DFT results

fcc Ir in Fm-3m, under +6.75% shear between [001] and [110]; PBEsol; electron-phonon coupling constant λ 0.469; electrons' mean free path at 300 K 7.751 nm [expt.: unstrained Ir (Fm-3m): electron–phonon coupling constant = 0.34 (by McMillan's formula)]
YAs in Fm-3m, on the lattice of ScAs; PBEsol; electron-phonon coupling constant λ 0.107; electrons' mean free path at 300 K 35.89 nm